Within r2SCAN+rVV10, monoclinic AgTe₂S₄ in No. 12 is found to have a cell volume per atom of 26.0 Å3/atom. orthorhombic Y₂Mg₃Au₉ in No. 21 was studied in r2SCAN meta-GGA, where its zz component of the Y electric-field-gradient tensor in its principal axis system equals 2.42 ×10²¹ V/m² and its EFG asymmetry parameter η at the Y site equals 0.04. tetragonal KCaInCl₄ in No. 107 was studied in r2SCAN+rVV10, where its magnitude of the Ca quadrupole coupling constant equals 0.539 MHz, its highest ν_NQR(Ca) equals 0.116 MHz, its zz component of the In electric-field-gradient tensor in its principal axis system equals -11.2 ×10²¹ V/m², its EFG asymmetry parameter η at the In site equals 0.00, its magnitude of the In quadrupole coupling constant equals 208 MHz and its highest ν_NQR(In) equals 34.7 MHz. Within r2SCAN meta-GGA, monoclinic Au₂O₂(SO₄) in No. 7 is found to have an E_hull of 80 meV per atom, a cohesion energy of 3.56 eV/atom, a mass per unit volume of 7.15 g cm⁻³ and a spin-orbit-corrected formation energy per atom of -0.594 eV/atom. orthorhombic Ag₂PtBr₄ in No. 64 was studied in r2SCAN+rVV10, where its shortest Pt–Br distance equals 2.44 Å and its shortest Ag–Br distance equals 2.72 Å. orthorhombic BaMg₂ZnSe₄ in No. 63 was studied in r2SCAN+rVV10, where its n-type DOS effective mass equals 0.63 m_0, its conduction band effective density of states Nc at room temperature equals 1.3e+19 cm⁻³, its energy distance from the lowest conduction band to the next equals 0.10 eV, its mh equals 0.71 m_0, its hole DOS effective mass equals 0.98 m_0 and its effective valence band density of states (300 K) equals 2.4e+19 cm⁻³. Within r2SCAN+rVV10, monoclinic PNH₂F₂ in No. 14 is found to have a VB1–VB2 splitting of 0.00 eV. Within r2SCAN+rVV10, cubic Cd₃BeTe₄ in No. 215 is found to have an average electron effective mass of 0.14 m_0. Within r2SCAN+U, DyCu(TeO3)2Cl in P21/c (remark: 4f levels left out) is found to have an E_hull of 0.0 meV per atom, a mass per unit volume of 5.59 g cm⁻³ and a total magnetization excluding 4f moments of 0.00 μB per formula unit. tetragonal ZrV₂Mn₃ in No. 123 was studied in r2SCAN meta-GGA, where its ⟨q_Bader⟩(Zr) equals 0.87 e, its ⟨q_Bader⟩(V) equals 0.50 e and its ⟨q_Bader⟩(Mn) equals -0.62 e. hexagonal ScZrRh₆ in No. 194 was studied in r2SCAN meta-GGA, where its D(EF) equals 0.97 per eV per atom. Within r2SCAN meta-GGA, monoclinic Ba₅YO₆ in No. 12 is found to have a ⟨q_Bader⟩(Ba) of 1.36 e, a ⟨q_Bader⟩(Y) of 2.14 e and a ⟨q_Bader⟩(O) of -1.49 e. Within r2SCAN meta-GGA, tetragonal LaInSn₂ in No. 123 is found to have a DOS at EF with SOC of 0.45 per eV per atom. orthorhombic IrPd₅ in No. 65 was studied in r2SCAN meta-GGA, where its 5d orbital population per Ir atom (occupied states) equals 7.9, its centre of gravity of the occupied Ir 5d states with respect to the Fermi energy equals -2.82 eV, its 4d orbital population per Pd atom (occupied states) equals 9.2 and its centre of gravity of the occupied Pd 4d states with respect to the Fermi energy equals -2.84 eV. monoclinic Hf₃Al₇ in No. 12 was studied in r2SCAN meta-GGA, where its unscreened Drude plasma energy equals 4.25 eV, its lowest unscreened intraband plasma energy over electric-field directions equals 4.15 eV, its energy of the lowest plasmon mode equals 16.67 eV, its absorptance averaged over the solar spectrum in the opaque limit equals 41 %, its visible light transmittance of a 10 nm film equals 18 % and its energy width ΔE of the hyperbolic window equals 0.00 eV. tetragonal Ca₂Pd₄GeSb₃ in No. 115 was studied in r2SCAN meta-GGA, where its wavelength at the reflectance minimum equals 440 nm and its reflectance at the dip equals 25 %.